We ran r2SCAN + SOC + a Boltzmann size-effect model on InAgLi2 (#216) (orientation-averaged, single crystal, diffuse surface scattering (p = 0)) (remark: not checked against measurements; its bulk resistivity comes from a calculation that missed its lab check) and found that its ρ_film (5 nm, 295 K) is 17.1 μΩ cm, its ρ_film (10 nm, 295 K) is 12.7 μΩ cm, its ρ_film (20 nm, 295 K) is 10.3 μΩ cm and its ρ_film (50 nm, 295 K) is 8.86 μΩ cm.
When interstitial Li in Cu2O (Pn-3m) (in the lowest form on its migration path) is calculated with DD-r2SCAN (remark: not checked against measurements), the trace of the relaxation volume tensor for q = +1, E_F at the VBM is -6.1 Å³ and the ΔV_rel (q = +1, E_F = E_C) is -2.7 Å³.
We ran r2SCAN-D4//ωB97X-D3(BJ) on the Cl⁻ + CHI2⁺ ion-pair channel of gas-phase CHClI2 under electron impact (remark: not checked against measurements) and found that its reaction threshold energy from thermochemistry at 0 K is 7.17 eV.
We ran r2SCAN on the metal atom (of those within 4 Å) whose 1s level changes most at an O vacancy (charge +2) in amorphous InGaZnO4 generated with a cooling rate of 270 K/ps (remark: such values missed their lab check; a learned potential made the glass; most sites include a lasting rearrangement of the glass) and found that its average magnitude of C_Q(⁶⁷Zn) over 11 such Zn sites is 40.7 MHz, its 11-site minimum of the magnitude of C_Q = eQV_zz/h for Zn-67 where the atom in question is Zn is 15.0 MHz, its highest absolute value of C_Q(⁶⁷Zn) across 11 Zn-occupied sites is 59.6 MHz, its 1σ scatter of absolute ⁶⁷Zn C_Q values over 11 sites occupied by Zn is 13.3 MHz, its size of the quadrupole coupling C_Q of ⁶⁷Zn (mean over the 5 sites where it's bonded to 3 O) is 51.7 MHz and its size of the quadrupole coupling C_Q of ⁶⁷Zn (mean over the 6 sites where it's bonded to 4 O) is 31.4 MHz.
When rock-salt MgO is calculated with PBEsol (partly with r2SCAN force constants) + Boltzmann transport (3- and 4-phonon scattering) (remark: not checked against measurements), the κ_ph at 300 K for monoisotopic material is 62.1 W/m·K.
We ran transition-state theory on rev-vdW-DF2//r2SCAN+rVV10 on the reaction HfCl4 → HfCl3* + Cl* at a full inhibitor layer of acetylacetone (enol) (bound by Hacac → C5H7O2* + ½ H2; 3.3 per nm²), less one molecule per cell, on bare Mo(110) surface (1.54 nm² slab cell, gas phase at 10 Pa) (remark: not checked against measurements; the product can fall back, so it assumes a further step that takes 1 s; with estimated vibrations) and found that its log10(r_net / s⁻¹) per site at 150 °C, competing reactions neglected is 1.2, its log10(r_net / s⁻¹) per site at 250 °C, competing reactions neglected is -1.0 and its log10(r_net / s⁻¹) per site at 350 °C, competing reactions neglected is -2.9.
When a nearest-neighbor C_Si–V_Si pair in zinc-blende Si0.5Ge0.5 (an ordered alloy, charge -1, spin 1/2, about Cs symmetry, nucleus: Ge with 3 Si at 2.42 to 2.45 Å, 3.38 Å from the atom with the most spin) is calculated with HSE06 (remark: the ground state is unsure; may be spin-contaminated; rough, as it's sensitive to the k-mesh; the isotropic part lacks core polarization), the germanium-73 hyperfine tensor eigenvalue closest to zero is -139 MHz, the ⁷³Ge principal hyperfine coupling constant of intermediate magnitude is -139 MHz and the ⁷³Ge A-tensor eigenvalue of largest magnitude is -153 MHz.
When gaseous ZrMe2 (name: dimethylzirconium) is calculated with ωB97M-V//ωB97X-D3(BJ), the Zr 5s AO contribution to the excess-electron MO (optimized anion) is 57 %, the Zr 4d AO contribution to the excess-electron MO (optimized anion) is 28 %, the excess-electron orbital weight outside the occupied free-atom shells (relaxed anion) is 12 % and the rms radius of the anion orbital holding the extra electron after geometry relaxation is 2.6 angstrom.